Task: estimate the PBEsol, with HSE06's band energies result for Mg2ZnP2 (P3m1).
Answer: percentage of hole resistivity due to acoustic phonon scattering (rounded to the nearest 5%) 15 %, hole transport relaxation time τ$_h$ 19 fs, c-axis hole mobility (tetragonal, trigonal or hexagonal crystal) 160 cm²/Vs, hole mobility along the highest-mobility axis (full matrix elements) 160 cm²/Vs, absolute value of the Seebeck coefficient S at p = 10¹⁸ cm⁻³ (p-type, same model) 410 uV/K and density of states effective mass m*$_d$ of holes from HSE06 bands 0.72 m₀

Q: What does r2SCAN+rVV10 give for LiSrB$_3$S$_6$ (Cc, monoclinic)?
A: The theoretical density is 2.36 g/cc, the ΔE vs. competing phases is 8 meV per atom and the energy of cohesion is 4.74 eV/atom.

Task: estimate the r2SCAN+rVV10 result for AgInGeSe$_4$ (I$\bar{4}$, tetragonal).
Answer: lowest zone-centre optical mode frequency 46 cm-1 and highest vibrational frequency 289.2 cm-1

Q: What does MPB, on r2SCAN+rVV10 with the gap of HSE06 give for BaY2Te4 (Pnma) (remark: the shortest wavelength that was tried)?
A: The min. wavelength for anomalous dispersion (negative β$_2$) in a waveguide is 979 nm.

Q: What does hybrid DFT (HSE06) give for Na$_3$MgHP$_2$O$_8$ (P$\bar{1}$, triclinic)?
A: The calculated E$_g$^dir is 7.02 eV.

Q: What does DFT (r2SCAN) give for rock-salt YN (Fm$\bar{3}$m, cubic)?
A: The theoretical density is 5.83 g/cc, the ΔE vs. competing phases is -334 meV per atom and the energy of cohesion is 6.41 eV/atom.
When it is measured, the density is 5.9 g/cm³ (cubic, theoretical (fully dense) density) and the cohesive energy is 1197 kJ/mol (heats of formation).

Q: What does r2SCAN+rVV10 give for Sb$_3$AsTe$_6$ (P2$_1$/m, monoclinic)?
A: The total magnetic moment per atom is 0.0 μ_B/atom.

Task: estimate the r2SCAN+DMFT at 600 K with a fixed double counting result for Fe$_3$AlSi$_2$ (P6/mmm, hexagonal).
Answer: DMFT luminous transmittance of a 10 nm thick metallic film 34 %, E$_g$ from paramagnetic DMFT optics 0.0 eV, DMFT optical conductivity integrated up to 0.5 eV, normalized to the band-structure value 72 %, DMFT absorption coefficient at 5000 nm 34.2 per μm, DMFT reflectance at 5000 nm 86 % and flat-surface solar absorptivity calculated by DMFT 45.8 %